[r2SCAN shifted to the HSE06 gap] Li3Ce2US6 (C2/m, #12): refractive index in the long-wavelength limit = 2.75, high-frequency dielectric constant ε_∞ = 7.55, refractive index at a wavelength of 589 nm = 2.17, long-wavelength birefringence = 0.605, Δn(589 nm) = 0.350, E_onset (direct absorption, α = 1/μm) = 0.96 eV
[r2SCAN shifted to the HSE06 gap + spin-orbit coupling] Ra2TeSe (R-3m): refractive index in the long-wavelength limit = 2.23, high-frequency dielectric constant ε_∞ = 4.98, refractive index at a wavelength of 589 nm = 2.40, long-wavelength birefringence = 0.007, Δn(589 nm) = 0.005, E_onset (direct absorption, α = 1/μm) = 2.59 eV
[r2SCAN shifted to the HSE06 gap] KNaZnO2 (C2/c): refractive index in the long-wavelength limit = 1.72, high-frequency dielectric constant ε_∞ = 2.96, refractive index at a wavelength of 589 nm = 1.76, long-wavelength birefringence = 0.067, Δn(589 nm) = 0.070, constringence = 22
[r2SCAN+U+rVV10 shifted to the HSE06 gap] Rb2MnGeBr6 (Fm-3m, #225): refractive index in the long-wavelength limit = 2.07, high-frequency dielectric constant ε_∞ = 4.27, refractive index at a wavelength of 589 nm = 2.19, constringence = 10, E_onset (direct absorption, α = 1/μm) = 3.09 eV, computed absorption threshold measured from the band-gap energy = 0.33 eV
[r2SCAN shifted to the HSE06 gap] Zn2OF2 (Ibam): refractive index in the long-wavelength limit = 1.67, high-frequency dielectric constant ε_∞ = 2.79, refractive index at a wavelength of 589 nm = 1.69, long-wavelength birefringence = 0.025, Δn(589 nm) = 0.027, constringence = 35
[r2SCAN shifted to the HSE06 gap] TbPS4 (terbium thiophosphate) (I4_1/acd, #142): refractive index in the long-wavelength limit = 2.36, high-frequency dielectric constant ε_∞ = 5.56, refractive index at a wavelength of 589 nm = 2.47, long-wavelength birefringence = 0.048, Δn(589 nm) = 0.055, constringence = 17
[r2SCAN+U+rVV10 shifted to the HSE06 gap] TlFeCl3 (thallium iron trichloride) (C2/c, #15): refractive index in the long-wavelength limit = 2.00, high-frequency dielectric constant ε_∞ = 3.99, refractive index at a wavelength of 589 nm = 2.05, long-wavelength birefringence = 0.028, Δn(589 nm) = 0.032, constringence = 25
[r2SCAN+rVV10 shifted to the HSE06 gap] KNa2NpCl6 (R3, #146): refractive index in the long-wavelength limit = 1.62, high-frequency dielectric constant ε_∞ = 2.62, refractive index at a wavelength of 589 nm = 1.64, long-wavelength birefringence = 0.011, Δn(589 nm) = 0.014, constringence = 45
[r2SCAN+U shifted to the HSE06 gap] cubic perovskite potassium manganese chloride: refractive index in the long-wavelength limit = 1.73, high-frequency dielectric constant ε_∞ = 2.98, refractive index at a wavelength of 589 nm = 1.75, constringence = 37, E_onset (direct absorption, α = 1/μm) = 5.66 eV, computed absorption threshold measured from the band-gap energy = 0.22 eV
[r2SCAN shifted to the HSE06 gap] CaNb2O4 (Pbcm, #57): refractive index in the long-wavelength limit = 2.72, high-frequency dielectric constant ε_∞ = 7.41, refractive index at a wavelength of 589 nm = 3.07, long-wavelength birefringence = 0.813, Δn(589 nm) = 1.207, E_onset (direct absorption, α = 1/μm) = 2.44 eV
[r2SCAN+rVV10 shifted to the HSE06 gap] C14H18N2O5 (P-1, #2): refractive index in the long-wavelength limit = 1.73, high-frequency dielectric constant ε_∞ = 3.00, refractive index at a wavelength of 589 nm = 1.77, long-wavelength birefringence = 0.197, Δn(589 nm) = 0.230, constringence = 22
[r2SCAN+U+rVV10 shifted to the HSE06 gap] MnGaICl4 (C2/m, #12): refractive index in the long-wavelength limit = 1.81, high-frequency dielectric constant ε_∞ = 3.26, refractive index at a wavelength of 589 nm = 1.85, long-wavelength birefringence = 0.123, Δn(589 nm) = 0.144, constringence = 26
[r2SCAN+U shifted to the HSE06 gap] CrHfTiO6 (P42nm): refractive index in the long-wavelength limit = 2.51, high-frequency dielectric constant ε_∞ = 6.30, refractive index at a wavelength of 589 nm = 3.01, long-wavelength birefringence = 0.058, Δn(589 nm) = 0.330, E_onset (direct absorption, α = 1/μm) = 1.77 eV
[r2SCAN+rVV10 shifted to the HSE06 gap] C8H20N6S2 (Cc, #9): refractive index in the long-wavelength limit = 1.69, high-frequency dielectric constant ε_∞ = 2.87, refractive index at a wavelength of 589 nm = 1.72, long-wavelength birefringence = 0.037, Δn(589 nm) = 0.038, constringence = 37
[r2SCAN shifted to the HSE06 gap] La2YScO6 (P2_1/c, #14): refractive index in the long-wavelength limit = 2.00, high-frequency dielectric constant ε_∞ = 4.01, refractive index at a wavelength of 589 nm = 2.04, long-wavelength birefringence = 0.044, Δn(589 nm) = 0.046, constringence = 43
[r2SCAN+rVV10 shifted to the HSE06 gap] Sr(NH3)2Cl2 (C2/m): refractive index in the long-wavelength limit = 1.53, high-frequency dielectric constant ε_∞ = 2.34, refractive index at a wavelength of 589 nm = 1.55, long-wavelength birefringence = 0.046, Δn(589 nm) = 0.048, constringence = 52
[r2SCAN shifted to the HSE06 gap] K3LiZn2F8 (P-3m1, #164): refractive index in the long-wavelength limit = 1.41, high-frequency dielectric constant ε_∞ = 2.00, refractive index at a wavelength of 589 nm = 1.42, long-wavelength birefringence = 0.020, Δn(589 nm) = 0.021, constringence = 93
[r2SCAN+rVV10 shifted to the HSE06 gap] C22H38N2O6S2 (P-1, #2): refractive index in the long-wavelength limit = 1.68, high-frequency dielectric constant ε_∞ = 2.82, refractive index at a wavelength of 589 nm = 1.71, long-wavelength birefringence = 0.196, Δn(589 nm) = 0.233, constringence = 24
[r2SCAN+U+rVV10 shifted to the HSE06 gap] CsTi2Br7 (P2_1/m, #11): refractive index in the long-wavelength limit = 1.98, high-frequency dielectric constant ε_∞ = 3.91, refractive index at a wavelength of 589 nm = 2.06, long-wavelength birefringence = 0.111, Δn(589 nm) = 0.145, E_onset (direct absorption, α = 1/μm) = 2.72 eV
[r2SCAN+rVV10 shifted to the HSE06 gap] NaTl2GaI4 (P2/m, #10): refractive index in the long-wavelength limit = 2.38, high-frequency dielectric constant ε_∞ = 5.66, refractive index at a wavelength of 589 nm = 2.60, long-wavelength birefringence = 0.044, Δn(589 nm) = 0.047, E_onset (direct absorption, α = 1/μm) = 2.46 eV
[r2SCAN shifted to the HSE06 gap] YScV2O8 (I-4m2, #119): refractive index in the long-wavelength limit = 2.09, high-frequency dielectric constant ε_∞ = 4.37, refractive index at a wavelength of 589 nm = 2.15, long-wavelength birefringence = 0.176, Δn(589 nm) = 0.192, constringence = 26
[r2SCAN shifted to the HSE06 gap] Ba2OsOF6 (Cc, #9): refractive index in the long-wavelength limit = 2.17, high-frequency dielectric constant ε_∞ = 4.71, long-wavelength birefringence = 1.349, Δn(589 nm) = 2.790, E_onset (direct absorption, α = 1/μm) = 2.45 eV, computed absorption threshold measured from the band-gap energy = 0.01 eV
[r2SCAN shifted to the HSE06 gap] CsRbV2O6 (C2/c, #15): refractive index in the long-wavelength limit = 1.79, high-frequency dielectric constant ε_∞ = 3.21, refractive index at a wavelength of 589 nm = 1.83, long-wavelength birefringence = 0.144, Δn(589 nm) = 0.153, constringence = 27
[r2SCAN shifted to the HSE06 gap] CsZr2(AsO4)3 (R-3c, #167): refractive index in the long-wavelength limit = 1.72, high-frequency dielectric constant ε_∞ = 2.96, refractive index at a wavelength of 589 nm = 1.74, long-wavelength birefringence = 0.036, Δn(589 nm) = 0.037, constringence = 46
[r2SCAN+rVV10 shifted to the HSE06 gap] Fr2LiYbCl6 (Fm-3m, #225): refractive index in the long-wavelength limit = 1.69, high-frequency dielectric constant ε_∞ = 2.86, refractive index at a wavelength of 589 nm = 1.72, constringence = 34, E_onset (direct absorption, α = 1/μm) = 3.51 eV, computed absorption threshold measured from the band-gap energy = 0.04 eV
[r2SCAN+rVV10 shifted to the HSE06 gap] C11H16N3O8P (P-1, #2): refractive index in the long-wavelength limit = 1.81, high-frequency dielectric constant ε_∞ = 3.28, refractive index at a wavelength of 589 nm = 1.92, long-wavelength birefringence = 0.414, Δn(589 nm) = 0.559, constringence = 6.6
[r2SCAN shifted to the HSE06 gap + spin-orbit coupling] Sr2ZnBiSb (Cmc2_1, #36): refractive index in the long-wavelength limit = 3.48, high-frequency dielectric constant ε_∞ = 12.1, refractive index at a wavelength of 589 nm = 4.23, long-wavelength birefringence = 0.056, Δn(589 nm) = 0.340, E_onset (direct absorption, α = 1/μm) = 0.65 eV
[r2SCAN shifted to the HSE06 gap] Ba4Pd3O9 (P1, #1): refractive index in the long-wavelength limit = 2.28, high-frequency dielectric constant ε_∞ = 5.21, refractive index at a wavelength of 589 nm = 2.40, long-wavelength birefringence = 0.206, Δn(589 nm) = 0.250, constringence = 14
[r2SCAN shifted to the HSE06 gap] paralstonite barium calcium carbonate: refractive index in the long-wavelength limit = 1.65, high-frequency dielectric constant ε_∞ = 2.72, refractive index at a wavelength of 589 nm = 1.66, long-wavelength birefringence = 0.153, Δn(589 nm) = 0.160, constringence = 66 [measured: refractive index = 1.672 (paralstonite, at 589 nm, in the basal plane)]
[r2SCAN shifted to the HSE06 gap + spin-orbit coupling] Cs2PbBr3Cl (Immm, #71): refractive index in the long-wavelength limit = 1.91, high-frequency dielectric constant ε_∞ = 3.64, refractive index at a wavelength of 589 nm = 2.18, long-wavelength birefringence = 0.116, Δn(589 nm) = 0.462, E_onset (direct absorption, α = 1/μm) = 2.06 eV
[r2SCAN+rVV10 shifted to the HSE06 gap] KLi3Pa2Se6 (C2/m, #12): refractive index in the long-wavelength limit = 2.30, high-frequency dielectric constant ε_∞ = 5.27, refractive index at a wavelength of 589 nm = 2.52, long-wavelength birefringence = 0.141, Δn(589 nm) = 0.276, E_onset (direct absorption, α = 1/μm) = 2.14 eV
[r2SCAN+rVV10 shifted to the HSE06 gap] BiAsN (Cm, #8): refractive index in the long-wavelength limit = 3.35, high-frequency dielectric constant ε_∞ = 11.2, refractive index at a wavelength of 589 nm = 3.80, long-wavelength birefringence = 0.687, Δn(589 nm) = 1.139, E_onset (direct absorption, α = 1/μm) = 1.41 eV